Task: estimate the LDA result for TiO2:Mg (rutile, 1 Mg_Ti + 1 V_O in 8 f.u.) (most energetically favorable configuration examined, (110) film epitaxially constrained to the RuO2 lattice, symmetry P1) (remark: not checked against measurements; for one orientation of the dopants).
Answer: strain energy relative to the stress-free cell 60.4 meV per formula unit, mean in-plane stress (positive if tensile) 1.0 GPa, strain imposed on the film's plane through the basal lattice constant (positive if tensile) -2.95 % and strain imposed on the film's plane through lattice constant c (positive if tensile) 4.24 %

Q: What does r²SCAN give for Fe incorporated on the C sublattice in 4H-SiC (4H phase, quasicubic C site, charge-neutral, Fe displaced into an interstitial–vacancy-like configuration)?
A: The distance from Fe to Si (the 4th nearest Si among the neighbors of Fe and of its starting site) is 2.70 Å and the stretching force constant between Fe and Si (the 4th nearest Si among the neighbors of Fe and of its starting site) is -2.9 eV/Å².

Task: estimate the r²SCAN result for interstitial N in wurtzite GaN [P63mc] (charge 0, Cs symmetry, local vibrational mode: the highest of 4, mainly a stretch of N-N).
Answer: harmonic wavenumber 1258 cm-1, harmonic wavenumber (¹⁵N in place of ¹⁴N at the defect's N) 1238 cm-1 and harmonic wavenumber (¹⁵N in place of ¹⁴N at an N 1.35 Å from the defect's N) 1237 cm-1

Task: estimate the transition-state theory on ωB97M-V//r2SCAN+rVV10 result for the reaction O-H* + AlMe3 → O-AlMe2* + CH4 (AlMe3 = trimethylaluminium) on amorphous HfO2 with 6.7 OH per nm² (1.19 nm² cell, gas at 10 Pa) (remark: not checked against measurements; one patch of a glass that a learned potential made).
Answer: Arrhenius activation energy of desorption of the gaseous product (250 °C) 0.12 eV and log10 of the rate constant of desorption of the gaseous product in s⁻¹ (250 °C) 11.6

Task: estimate the r2SCAN+rVV10 result for the reaction Si-O + HF → Si-F + H-O of one molecule with one Si-O bond in Si27C18O45H54 supercell representing low-k OSG (SiCOH) with 2 terminal methyls per 3 Si (minimum from a search over such bonds) (remark: barely checked against measurements; the glass is a bond-switching model; probably about 0.2 eV too low, to judge by coupled cluster on molecules).
Answer: transition-state energy (relative to the free gas and the empty glass) 0.56 eV

Task: estimate the r2SCAN on r2SCAN+rVV10 geometries result for one He atom in Zr2Al2O7 glass (energetically preferred site in one glass model, centered 2.29 Å from the nearest atom of the unperturbed network, closest approach He–O at 2.38 Å) (remark: not checked against measurements; a learned potential made the glass).
Answer: solution energy (from the free gas, negative if bound) 0.27 eV

Q: What does rev-vdW-DF2 give for the reaction Al(CH3)3* → Al(CH3)2* + CH3* on Al/Sc-terminated Al3Sc(111) precovered with 8.6 Cl per nm² (in-plane cell area 1.16 nm²) (remark: this method missed its lab check on clean surfaces' barriers)?
A: The activation barrier from the adsorbed reactant is 1.10 eV and the energy of the transition state relative to the gas-phase reactant is 0.56 eV.

Task: estimate the PBEsol ΔSCF on r2SCAN geometries result for the complex formed by a H interstitial and Si incorporated on the Ge sublattice in rutile GeO2 [P4_2/mnm] (charge +1, atom: Si with 6 O at 1.71 to 2.04 Å, part of the defect) (remark: such values missed their lab check; the frozen core may make Si's shifts 10 to 20% too large).
Answer: core-level Si 2p binding-energy shift (relative to Si on Ge's site at charge 0) 0.40 eV

Task: estimate the scalar-relativistic ωB97M-V result for the yttrium–tellurium neutral-atom pair in isolation (b = 0 trajectory on the lowest electronic state found, as a function of relative translational energy) (remark: not checked against measurements).
Answer: distance of closest approach (at 1 eV) 2.064 Å, distance of closest approach (at 3 eV) 1.988 Å, distance of closest approach (at 10 eV) 1.816 Å, distance of closest approach (at 30 eV) 1.569 Å, distance of closest approach (at 100 eV) 1.244 Å and distance of closest approach (at 300 eV) 0.958 Å

Q: What does HSE06+D3(BJ)//r2SCAN+rVV10 give for a single Mo adatom on α-cristobalite SiO2(101) with 4.9 Si-H per nm² (without surface reaction) (remark: the same calculation in r2SCAN+rVV10 missed its lab check; rests on an intact structure that is metastable against reacting with the surface)?
A: The binding energy against the free atom (positive if bound) is 0.38 eV.

Q: What does HSE give for Na3B20 [Cmmm] (r²SCAN geometry, c < a < b setting)?
A: The ballistic conductance per area (across the (001) plane) is 0.132 ×10¹⁵ S/m², the ballistic conductance per area (across the (100) plane) is 0.264 ×10¹⁵ S/m², the ballistic conductance per area (across the (010) plane) is 0.131 ×10¹⁵ S/m², the ballistic conductance per area (across the (110) plane) is 0.254 ×10¹⁵ S/m², the ballistic conductance per area (across the (101) plane) is 0.223 ×10¹⁵ S/m² and the ballistic conductance per area (across the (011) plane) is 0.137 ×10¹⁵ S/m².

Q: What does LAK ΔSCF on r2SCAN geometries give for an O atom (neighbours In at 2.05 Å (which has 4 O), Zn at 2.10 Å (5 O), In at 2.24 Å (6 O), In at 2.29 Å (6 O)) in amorphous 2:1:1 indium-gallium-zinc oxide (non-defective cell, melt-quench realization 3) (remark: not checked against measurements; a learned potential made the glass)?
A: The core-level O 1s binding-energy shift (relative to its element's mean in the defect-free film) is -0.15 eV.

Q: What does BEEF-vdW on rescaled rev-vdW-DF2 geometries give for substitutional Cu at a site 5.2 Å below the Mo(111) surface (remark: the same calculation in rev-vdW-DF2 missed its lab check on pure metals; run without spin, though it may be magnetic)?
A: The substitution energy (Cu taken from solid Cu, Mo returned to solid Mo) is 1.36 eV.

Q: What does ωB97X-D3(BJ) give for gaseous Ga(OH2)⁻ (triplet, in loosely held pieces, anion of: aquagallium)?
A: The Ga-O distance is 3.621 Å.

Task: estimate the rev-vdW-DF2 result for the reaction TaCp(CO)4* → Ta(cyclo[CCHCHCHCH])(CO)4* + H* on Al-terminated Al3Ta(110) (remark: this method puts whole depositions too far uphill).
Answer: reaction energy (each species adsorbed separately) -0.25 eV

Task: estimate the ωB97M-V/C-PCM//B3LYP-D4 result for the attack of HF2⁻, accompanied by NH4⁺, that cleaves the Si–O bond of SiF3-OSiH3 (a molecular model of SiO2) in water (1 M pre-complexed etchant, +3 explicit H2O, associative route) (remark: this method missed its lab check).
Answer: Gibbs energy of the product complex relative to the separated reactants (25 °C) -29.7 kJ/mol

Task: estimate the GGA-PBEsol result for perovskite-type BaZrO3 ((111) film biaxially strained by +2%, R-3c structure, pseudo-cubic cell with a ≤ b ≤ c, single domain, clamped at constant strain, 0 K) (remark: not checked against measurements).
Answer: lowest principal static permittivity 62.4, middle principal static permittivity 76.4 and highest principal static permittivity 76.4

Q: What does ωB97M-V/SMD//B3LYP-D4 give for transition state 2 of the aqueous Si(NH2)2F-NHSiH3 + HF reaction (Si-N cleavage, silicon nitride cluster model) (no further explicit waters, etchant at 1 mol/L, associative path; at this point: Si-N breaks)?
A: The Si-N Wiberg bond order (bond to the leaving group) is 0.06, the intrinsic atomic orbital charge on the central Si is 1.94 e and the intrinsic atomic orbital charge on the leaving N is -1.02 e.

Q: What does r2SCAN+rVV10//rev-vdW-DF2 give for the reaction Rh(acac)3* + O* → Rh(CH3C(O)CHC(CH2)O)(acac)2* + OH* on Rh(111) precovered with 5.1 O per nm² (1.57 nm² cell, acac: acetylacetonate) (remark: the same calculation in rev-vdW-DF2 missed its lab check on clean surfaces' barriers; the slab's lower magnetic state isn't used; the clean surface's cell may differ in width)?
A: The energy of the transition state less that on the clean surface, both relative to the gas is 1.57 eV.

Task: estimate the r2SCAN with a full core hole result for an O atom (neighbours Ga at 1.80 Å (which has 4 O), Zn at 1.91 Å (4 O), Zn at 1.95 Å (4 O)) in amorphous 1:1:2 indium-gallium-zinc oxide (sample 2, generated by quenching, no defect introduced, smeared by 1 eV, energy axis anchored to the peak position measured for ZnO) (remark: such values missed their lab check; a learned potential made the glass).
Answer: onset of the O K-edge absorption (where the cross-section reaches 0.25 Mb) 532.23 eV, centroid of the O K-edge absorption (over 528 to 548 eV) 538.56 eV and peak energy of the O K-edge absorption (the only peak) 534.8 eV

Task: estimate the r2SCAN+rVV10 result for a 4-layer stack of H-MoTe2 in AbA CaC AcA CbC stacking (stacking listed bottom to top, anions in uppercase).
Answer: spacing between the facing atomic planes of layers 1 and 2 (from the bottom) 3.569 Å, spacing between the facing atomic planes of layers 2 and 3 (from the bottom) 3.524 Å and spacing between the facing atomic planes of layers 3 and 4 (from the bottom) 3.569 Å

Q: What does B2GP-PLYP-D3(BJ)//ωB97X-D3(BJ) give for gaseous SeOF3 (name: trifluorooxoselenium)?
A: The adiabatic electron affinity is 5.17 eV.

Task: estimate the RPBE ΔSCF on r2SCAN+rVV10 geometries result for a surface Ru atom (bonded to 6 Al and 4 Ru, and to 2 C and Co of the adsorbate; 0.2 Å above the adsorbate-free surface's top heavy atom) beside intact adsorbed dicobalt hexacarbonyl tert-butylacetylene on bare RuAl(110) (coverage 1.00 per nm²) (remark: its lab check passed, but had no case like this; at best metastable, as a reacted form is lower).
Answer: core-level Ru 3d5/2 binding-energy shift (relative to the substrate's own line) 0.63 eV

Task: estimate the dielectric-dependent range-separated hybrid r2SCAN result for O_Cl in freestanding 1L ZrNCl (β phase).
Answer: most stable charge with Fermi level in mid gap -1 e, highest stable charge 2 e and lowest stable charge -1 e

Task: estimate the r2SCAN+rVV10 result for a Cu adatom on Co(0001) (without surface reaction) (remark: this method missed its lab check).
Answer: binding energy against the free atom (positive if bound) 3.38 eV

Task: estimate the LDA result for Pca2_1 Hf0.5Zr0.5O2:(Al,Y) with 6.25% Al and 6.25% Y on the cation sublattice and 3.12% charge-compensating V_O on the O sublattice (relaxed lattice parameters and positions (zero stress), one Hf14Zr14Al2Y2O62 SQS, no configurational averaging) (remark: not checked against measurements; uncertain, as one strain is very soft).
Answer: Hill bulk modulus 203 GPa and Hill shear modulus 63 GPa

Task: estimate the HSE06 on r2SCAN geometries result for a Ga atom (bonded to 5 O at 1.88 to 2.02 Å) in amorphous 2:2:1 indium-gallium-zinc oxide (non-defective cell, melt-quench realization 5) (remark: such values missed their lab check; a learned potential made the glass).
Answer: quadrupole coupling C_Q of ⁷¹Ga -11.1 MHz

Q: What does a collision-limit estimate on ωB97M-V//PBE0-D3(BJ) with Lindemann falloff give for the gas-phase reaction Al(C2H5)2(MeCp) → Al(C2H5)(MeCp)(CH2) + CH3 (remark: not checked against measurements)?
A: The log10 of an upper bound on the rate constant in s⁻¹ (300 °C, in 100 Pa of N2) is -12.4.

Q: What does r2SCAN with half a core hole give for an O atom (neighbours In at 2.09 Å (which has 4 O), In at 2.15 Å (5 O), In at 2.21 Å (5 O), In at 2.44 Å (6 O); 1.77 Å from the defect) at an O vacancy (charge +2; the missing O was bonded to 4 In; nearest metals In at 1.7 Å, In at 2.1 Å, In at 2.3 Å, In at 2.5 Å and Zn at 3.2 Å) in amorphous 5:1:6 indium-gallium-zinc oxide (remark: such values missed their lab check; a learned potential made the glass; includes a lasting rearrangement of the glass)?
A: The shift of the onset of the O K-edge absorption (relative to the same atom without the defect) is -0.18 eV and the shift of the centroid of the O K-edge absorption (relative to the same atom without the defect) is -0.28 eV.

Task: estimate the r2SCAN+rVV10 result for a full inhibitor layer of butylsilane (bound by SiH3(nBu) + H* → SiC4H11* + H2) on amorphous Al2O3 film surface with an areal OH density of 7.2/nm² (surface cell area 1.11 nm², 2.7 molecules nm⁻²) (remark: one patch of a glass that a learned potential made; sensitive to the site; the slab has a lower form).
Answer: diameter of the widest opening once the most weakly held molecule is removed 4.1 Å, fraction of the surface covered by the molecules' van der Waals spheres 0.85, diameter of the widest opening 1.9 Å and mean height of the molecules' top atoms above the surface 4.4 Å

Q: What does HSE06//r2SCAN+rVV10 give for the reaction HCl(g) → HCl(surface, split or whole) on structurally rearranged NH2- and NH-functionalized amorphous Si3N4 that has adsorbed 0.9 HCl molecules per square nanometer (surface area of 1.16 nm² per cell) (remark: not checked against measurements; a rebuilt layer, which a real surface needn't reach; its edge-sharing tetrahedra may be unusually reactive; one patch of a glass that a learned potential made)?
A: The mean reaction energy (from zero up to this coverage) is -1.97 eV.

Q: What does vdW-DF2 give for Al2Me6 adsorbed on bare Cu(111) (molecular adsorbate, areal density 1.14 nm⁻²) (remark: the same calculation in r2SCAN+rVV10 missed its lab check)?
A: The adsorption energy (negative if bound) is -0.51 eV.